We ran r²SCAN on r²SCAN+rVV10 geometries on one N2 molecule in non-crystalline Zr₂Al₂O₇ (remark: not checked against measurements; a learned potential made the glass; for the intact gas, which may also react with the glass) and found that its solution energy E_sol at the lowest-energy site (gas-phase reference, negative = bound, median over 5 simulation cells) is 1.47 eV.

We ran r²SCAN+rVV10 on one H2O molecule in non-crystalline Na₂Si₂O₅ (remark: not checked against measurements; a learned potential made the glass; for the intact gas, which may also react with the glass) and found that its solution energy E_sol at the lowest-energy site (gas-phase reference, negative = bound, median over 5 simulation cells) is -1.32 eV and its ΔE_sol with ZPE (most stable site, relative to the free gas, < 0 if bound, median of 5 cells) is -1.20 eV.

We ran r²SCAN on r²SCAN+rVV10 geometries on one NO molecule in non-crystalline TiSi₂O₆ (remark: not checked against measurements; a learned potential made the glass; the search can miss sites where the gas takes an electron or reacts; in some cells counted from a lower form of the glass) and found that its solution energy E_sol at the lowest-energy site (gas-phase reference, negative = bound, median over 5 simulation cells) is -0.22 eV.

When one Kr atom in non-crystalline Al₃O₃N is calculated with r²SCAN on r²SCAN+rVV10 geometries (remark: not checked against measurements; a learned potential made the glass), the solution energy E_sol at the lowest-energy site (gas-phase reference, negative = bound, median over 5 simulation cells) is 2.60 eV.

We ran r²SCAN+rVV10 on one Kr atom in non-crystalline Nb₂O₅ (remark: not checked against measurements; a learned potential made the glass) and found that its solution energy E_sol at the lowest-energy site (gas-phase reference, negative = bound, median over 5 simulation cells) is 0.30 eV and its ΔE_sol with ZPE (most stable site, relative to the free gas, < 0 if bound, median of 5 cells) is 0.32 eV.

We ran rev-vdW-DF2 on r²SCAN+rVV10 geometries on one HCl molecule in amorphous GeSe2 (remark: not checked against measurements; a learned potential made the glass; in some cells counted from a lower form of the glass) and found that its solution energy E_sol at the lowest-energy site (gas-phase reference, negative = bound, median over 5 simulation cells) is -0.46 eV.

We ran PBE0-D3(BJ) on r²SCAN+rVV10 geometries on one He atom in BSG dielectric containing four boron atoms per 15 silicon atoms (represented by Si₃₀B₈O₇₂) (remark: not checked against measurements; the glass is a bond-switching model) and found that its solution energy E_sol at the lowest-energy site (gas-phase reference, negative = bound, median over 5 simulation cells) is -0.05 eV.